DFT results

formula, space group, system, functional, remark, result
Tl3AgTe2, P21/c, -, r²SCAN+rVV10, -, calculated largest energy gap near the Fermi level 0.747 eV; calculated HOMO-LUMO energy gap ΔE_HL 0.747 eV
Nb13Ti3, Amm2, "Hf substitutional on Ti (Hf_Ti) (next to 12 Nb and 2 Ti), 1/6 substitution", DFT (r2SCAN), -, "a-axis lattice constant 6.625 Å; unit-cell edge length b 9.333 Å; unit-cell edge length c 9.320 Å; ⟨d_NN⟩ (dopant site, 14-fold coordination) 3.095 Å; relative change in volume per atom 0.849 %"
CoBaNaH6, F-43m, "Ca substitutional on Ba (Ca_Ba), 1/4 substitution", DFT-PBEsol, -, calculated largest energy gap near the Fermi level 1.845 eV; calculated HOMO-LUMO energy gap ΔE_HL 1.845 eV
NbTi2HfN4, P4mm, "neutral Ti-on-Nb antisite (Ti_Nb), 32 atoms per supercell", HSEsol, -, DOS within ~0.4 eV of E_F 0.331 states/eV per atom
Ti3VO6, Pm, -, hybrid DFT (HSE06), -, DOS within ~0.4 eV of E_F 0.087 states/eV per atom; DOS spin polarization near E_F -79.99 %; maximum local spin moment 1.780 μB
Zn3Cd2O5, Imm2, "Al substitutional on Zn (Al_Zn) (site 1 of 2), 1/9 substitution", MACE-MPA-0 (machine-learned potential), -, ΔE_sub -3.6 eV
MnBa3Ge2O8, P-3m1, -, DFT (LDA), -, calculated largest energy gap near the Fermi level 1.622 eV; calculated HOMO-LUMO energy gap ΔE_HL 1.622 eV
Ga2Ti, I41/amd, -, vdW-DF-cx, -, DOS within ~0.4 eV of E_F 0.420 states/eV per atom
Mo2Ta3, I4/mmm, "neutral Mo vacancy (V_Mo), 25 atoms per supercell", BLYP, -, DOS within ~0.4 eV of E_F 0.893 states/eV per atom
Zn2HgCd3Te6, P3m1, "neutral Cd vacancy (V_Cd) (site 3 of 3), 36 atoms per supercell", DFT-PBEsol, -, average outward movement of the atoms coordinating the defect site -0.323 Å; displacement d_max of the most displaced host atom 0.348 Å
Zn5Pt5La2, Pmmm, -, hybrid DFT (HSE06), -, DOS within ~0.4 eV of E_F 0.365 states/eV per atom
FeTlS2, C2/m, -, hybrid DFT (HSE06), not the ground state; doubtful, calculated band-gap energy 0.0 eV
CrZrB, P4/nmm, "neutral Zr vacancy (V_Zr), 24 atoms per supercell", DFT-PBEsol, doubtful, net magnetic moment of the simulation cell (spin only) 0.641 μB
In3CuAu2Y2Ca, Amm2, "(110) facet, 5.4 Å thick", hybrid DFT (HSE06), -, calculated band-gap energy 0.0 eV
BaSn2O3, C2/c, "(110) surface, 15.0 Å film", DFT (r2SCAN), -, EA 3.3 eV
InAlMgTe4, Ama2, -, DFT-PBEsol, -, effective mass of electrons 0.16 mₑ